DFT results

r2SCAN+U with independent particles and r2SCAN+U's gap predicts that triclinic SrV4O10 (P-1) (gap: own, wavelength: 633, thickness: 200) has a spread in the absorption edge across light polarizations of 2.02 eV, an abs. coeff. (633 nm) of 10.85 per μm, a photovoltaic efficiency limit for an absorber thickness of 200 nm of 28.5 % and an ε∞ (IPA) of 6.06.

r2SCAN+U with independent particles and r2SCAN+U's gap gives rhombohedral NiSnO3 (R-3) a spread in the absorption edge across light polarizations of 0.25 eV, an ε∞ (IPA) of 4.39, an abs. coeff. (589 nm) of 0.00 per μm and a photovoltaic efficiency limit for an absorber thickness of 50 nm of 0.9 %.

r2SCAN with independent particles and HSE06's gap predicts that monoclinic TeSe2 (C2) has a spread in the absorption edge across light polarizations of 0.33 eV, an ε∞ (IPA) of 24.88, a photovoltaic efficiency limit for an absorber thickness of 500 nm of 24.0 % and an abs. coeff. (589 nm) of 78.45 per μm.

r2SCAN+U with independent particles and r2SCAN+U's gap predicts that monoclinic Cu(IO3)2 (P2_1) has a spread in the absorption edge across light polarizations of 0.11 eV, an ε∞ (IPA) of 4.72, an abs. coeff. (589 nm) of 0.00 per μm and a photovoltaic efficiency limit for an absorber thickness of 50 nm of 5.7 %.

r2SCAN with independent particles and HSE06's gap predicts that tetragonal AgAlTe2 (I-42d) has a spread in the absorption edge across light polarizations of 0.18 eV and an ε∞ (IPA) of 7.29.

r2SCAN with independent particles and HSE06's gap gives rhombohedral ScSb3Te6 (R-3m) a spread in the absorption edge across light polarizations of 0.24 eV, an ε∞ (IPA) of 25.14, a photovoltaic efficiency limit for an absorber thickness of 500 nm of 19.6 % and an abs. coeff. (589 nm) of 66.19 per μm.

r2SCAN with independent particles and HSE06's gap gives orthorhombic ordered Ga0.2Al0.8Sb (Imm2) a spread in the absorption edge across light polarizations of 0.01 eV, an ε∞ (IPA) of 10.49, a photovoltaic efficiency limit for an absorber thickness of 500 nm of 20.8 % and an abs. coeff. (589 nm) of 2.68 per μm.

r2SCAN+rVV10 with independent particles and HSE06's gap gives CdBeTe2 (P-4m2) a spread in the absorption edge across light polarizations of 0.53 eV, an ε∞ (IPA) of 7.15, a photovoltaic efficiency limit for an absorber thickness of 500 nm of 10.1 % and an abs. coeff. (589 nm) of 0.00 per μm.

r2SCAN+rVV10 with independent particles and HSE06's gap gives monoclinic LiCdInSe3 (Cm) a spread in the absorption edge across light polarizations of 0.15 eV, an ε∞ (IPA) of 5.71, a photovoltaic efficiency limit for an absorber thickness of 500 nm of 19.0 % and an abs. coeff. (589 nm) of 0.60 per μm.

r2SCAN with independent particles and PBE0's gap gives orthorhombic ZrSnO4 (Cmmm) (gap: own, wavelength: 589, thickness: 500) a spread in the absorption edge across light polarizations of 1.00 eV, an abs. coeff. (589 nm) of 0.00 per μm, a photovoltaic efficiency limit for an absorber thickness of 500 nm of 0.0 %, an ε∞ (IPA) of 3.76 and an Abbe value of 48.2.

r2SCAN with independent particles and HSE06's gap gives Sr2PbO4 (Cmce) (gap: HSE06, wavelength: 589, thickness: 500) a spread in the absorption edge across light polarizations of 0.18 eV, an abs. coeff. (589 nm) of 0.00 per μm, a photovoltaic efficiency limit for an absorber thickness of 500 nm of 2.3 % and an ε∞ (IPA) of 4.06.

r2SCAN with independent particles and HSE06's gap gives tetragonal AlTa2O6 (P4_2/mnm) (gap: HSE06, wavelength: 589, thickness: 500) a spread in the absorption edge across light polarizations of 0.06 eV, an abs. coeff. (589 nm) of 7.81 per μm, a photovoltaic efficiency limit for an absorber thickness of 500 nm of 27.8 % and an ε∞ (IPA) of 5.80.